Simulation summary

We ran DFT-HSE06 on V_O near the interfaces of a HfO2/SiO2 bilayer on Si(001) (amorphous SiO2 at its second interface with HfO2 (interface 3), 0.4 Å into the SiO2, site with 2 bonds to Hf and 1 to Si) (remark: one site in one model; shallow levels aren't counted) and found that its q for all EF within the Si band gap is 0.00 e.

We ran DFT-r2SCAN on the P_Si–H complex near the Si(001)/Si3N4 interface (Si side of interface 1, d = 1.2 Å) (remark: one site in one model; shallow levels aren't counted) and found that its q for all EF within the Si band gap is 0.00 e.

When Si on Hf's site near the interface of Hf0.5Zr0.5O2/SiO2 on Si(001) (O-coordinated site (CN = 6) in a-Hf0.5Zr0.5O2, d = 0.7 Å from interface 2, the first SiO2/Hf0.5Zr0.5O2 junction) is calculated with TASK (remark: one site in one model; shallow levels aren't counted), the q for all EF within the Si band gap is 0.00 e.

When P on Si's site with added H near the interface of SiO2 on Si(001) (model 3) (0.3 Å into the Si from interface 1) is calculated with HISS (remark: one site in one model; shallow levels aren't counted; the passivant doesn't stay bonded at the defect), the q for all EF within the Si band gap is 0.00 e.

When a Si dangling bond (backed by three Si) with added NH2 near the Si2N2O/Si(001) interface (Si side of interface 2, d = 1.0 Å) is calculated with DFT-r2SCAN (remark: one site in one model; shallow levels aren't counted; a lower structure may be missing; the passivant also bonds to other atoms; its depth differs with its charge), the q for all EF within the Si band gap is 0.00 e.